Calculations on a sheet of PtAsBr (space group P3m1) (1 layer) with DFT (PBE) (remark: doubtful) yield an electron affinity χ of 4.24 eV.

Calculations on the (100) surface of KCu3S2 (space group C2/m) (13.2 Å film) with LAK yield an electron affinity χ of 2.90 eV.

With DFT (PBEsol), we obtain for the (100) surface of ZrTiGe2Si2 (space group C2) (4.4 Å film) an electron affinity χ of 4.28 eV.

With DFT (PBEsol), we obtain for the point defect Cr_W in a sheet of WSSe (14.3% Cr) (remark: doubtful) an electron affinity χ of 3.72 eV.

Calculations on the (001) surface of rutile chromium(IV) oxide (5.8 Å film) with DFT (PBEsol) yield an electron affinity χ of 5.60 eV.

With DFT (PBEsol), we obtain for the neutral point defect Se_S (site 1 of 3) in a sheet of Sn2S3Se (36-atom cell) an electron affinity χ of 5.26 eV.

Calculations on the (11-20) surface of trigonal GeSi3 (space group P3m1, No. 156) (7.7 Å film, hydrogen-capped) with DFT-LDA yield an electron affinity χ of 3.40 eV.

With DFT (PBEsol), we obtain for the (11-20) surface of HgZnTe2 (space group R3m) (8.9 Å film) an electron affinity χ of 4.00 eV.

With DFT (PBEsol), we obtain for a (10-10) film of ZnSe (about 14 Å thick) an electron affinity χ of 4.05 eV.

With DFT (PBEsol), we obtain for the (10-10) surface of hexagonal Zn2SSe (space group P63mc, No. 186) (16.8 Å film) an electron affinity χ of 4.03 eV.

Calculations on an isolated sheet of orthorhombic stannous oxide (SnO) (space group Pmn21, No. 31) (1 layer) with PBEsol+D3 (remark: doubtful: it relaxed to a cell whose proportions differ from the given one's by over 8%) yield an electron affinity χ of 3.07 eV. Experiment gives SnO (P4/nmm) an electron affinity of 3.8 eV (printed film about 4 nm thick, UPS).

Calculations on a film, in (110) orientation, of aluminium arsenide (AlAs) (about 8 Å thick, with Sb for the outermost As) with DFT (PBEsol) yield an electron affinity χ of 4.32 eV.

With DFT (PBEsol), we obtain for the (11-20) surface of In2AlAs2Sb (space group P3m1) (4.3 Å film) an electron affinity χ of 3.70 eV.

With r2SCAN+D4, we obtain for an isolated sheet of tetradymite-type Sb2SeTe2 (3 layers) an electron affinity χ of 4.31 eV.

With DFT-LDA, we obtain for an isolated sheet of monoclinic WMoTe4 (space group Cm, No. 8) (2 layers) (remark: doubtful) an electron affinity χ of 4.09 eV.

With PBE+D3, we obtain for the (11-20) surface of MgZn3O4 (space group R-3m) (7.6 Å film) an electron affinity χ of 4.75 eV.